DFT results

| formula | system | theory | remark | E$_{seg}$ at the most favorable segregation site, relative to a substitutional site in bulk Ru (negative if bound) [eV] |
|---|---|---|---|---|
| Ta at the [1$\bar{1}$00](11$\bar{2}$2) STGB in hcp Ru (tilt axis [1$\bar{1}$00], boundary plane (11$\bar{2}$2)) | 0.95 nm² per solute atom | r2SCAN | this method missed its lab check | -0.34 |